Compound; Case; Theory; Remark; Result
clean Ru(0001) surface; band of the C-H stretch of CH bonded to two C and Ru (4 modes per cell) at the reacting site before the step C5H5* → C5H4* + H* (earlier: Cp is adsorbed alone), 1.0 nm² cell; r2SCAN+rVV10; such values missed their lab check in r2SCAN+rVV10; "lowest harmonic frequency in the band 3147 cm-1; ν̃_harm of the band's highest-wavenumber component 3169 cm-1"
Si(100)-(2×1), with one H on each dimer atom; "band of the C-C stretch of CH bonded to two C (mixed with the bend of CH bonded to two C; the highest in wavenumber of 4 such; 2 modes per cell) at the reacting site after the step Si-H* + SiPh(OMe)3 → Si-SiPh(OMe)2* + MeOH, 1.2 nm² cell"; r2SCAN+rVV10; the product may have lower forms; "lowest harmonic frequency in the band 1603 cm-1; ν̃_harm of the band's highest-wavenumber component 1624 cm-1"
clean Ir(111) surface; "band of the umbrella of CH3 bonded to N (mixed with the antisymmetric deformation of CH3 bonded to Si; 2 modes per cell) at the reacting site after the step SiMe3* → SiMe2* + Me* (earlier: SiMe3(NMe2) dissociates at its bond to NMe2), 1.0 nm² cell"; r2SCAN+rVV10; "such values missed their lab check in r2SCAN+rVV10; the product may have lower forms"; "lowest harmonic frequency in the band 1410 cm-1; ν̃_harm of the band's highest-wavenumber component 1441 cm-1"
hydroxylated α-Al2O3(1-102) (4.1 terminal OH/nm², 4.1 bridging OH/nm²); band of the antisymmetric C-H stretch of CH3 bonded to Si (6 modes per cell) at the reacting site after the step O-H* + SiMe3(NMe2) → O-SiMe3* + HNMe2, 1.2 nm² cell; r2SCAN+rVV10; "such values missed their lab check in r2SCAN+rVV10; the product may have lower forms"; "lowest harmonic frequency in the band 3051 cm-1; ν̃_harm of the band's highest-wavenumber component 3093 cm-1; harmonic vibrational frequency for an electric field normal to the surface 3082 cm-1; ω_harm (E ∥ surface) 3074 cm-1"
hydroxylated monoclinic HfO2(-111), with 2.3 terminal OH and 2.3 bridging OH per nm²; "band of the rock of CH3 bonded to Si (the higher in wavenumber of 2 such; 3 modes per cell) at the reacting site after the step O-H* + SiMe3(NMe2) → O-SiMe3* + HNMe2, 1.3 nm² cell"; r2SCAN+rVV10; "such values missed their lab check in r2SCAN+rVV10; the product may have lower forms"; "lowest harmonic frequency in the band 833 cm-1; ν̃_harm of the band's highest-wavenumber component 849 cm-1"
clean Mo(110) surface; band of the antisymmetric deformation of CH3 bonded to Si (2 modes per cell) at the reacting site after the step SiHMe3 → SiMe3* + H*, 1.1 nm² cell; r2SCAN+rVV10; "such values missed their lab check in r2SCAN+rVV10; the product may have lower forms"; "lowest harmonic frequency in the band 1429 cm-1; ν̃_harm of the band's highest-wavenumber component 1442 cm-1"
amorphous SiO2 with 4.1 OH per nm²; "band of the bend of OH bonded to Si (the lower in wavenumber of 2 such; 3 modes per cell) at the reacting site before the step O-H* + O-Ru(C5H5)* → (O)2Ru* + CpH (earlier: RuCp2 binds at O-H and loses Cp as CpH), 1.5 nm² cell"; r2SCAN+rVV10; "such values missed their lab check in r2SCAN+rVV10; one small patch, and a learned potential made the glass"; "lowest harmonic frequency in the band 852 cm-1; ν̃_harm of the band's highest-wavenumber component 889 cm-1; harmonic vibrational frequency for an electric field normal to the surface 863 cm-1; ω_harm (E ∥ surface) 857 cm-1"
(0001)-oriented hexagonal La2O3 with a hydroxylated surface (OH coverage: 10.0 nm⁻²); "band of the O-H stretch of weakly hydrogen-bonded OH bonded to three La (the higher in wavenumber of 2 such; 2 modes per cell) at the reacting site before the step O-H* + HfCl4 → O-HfCl3* + HCl, 1.2 nm² cell"; r2SCAN+rVV10; "such values missed their lab check in r2SCAN+rVV10; one of several forms of this termination"; "lowest harmonic frequency in the band 3780 cm-1; ν̃_harm of the band's highest-wavenumber component 3788 cm-1"
clean Al(111) surface; "band of the rock of CH3 bonded to Si (the highest in wavenumber of 3 such; 3 modes per cell) at the reacting site before the step SiMe3* → SiMe2* + Me* (earlier: SiMe3(NMe2) dissociates at its bond to NMe2), 1.1 nm² cell"; r2SCAN+rVV10; such values missed their lab check in r2SCAN+rVV10; "lowest harmonic frequency in the band 832 cm-1; ν̃_harm of the band's highest-wavenumber component 843 cm-1"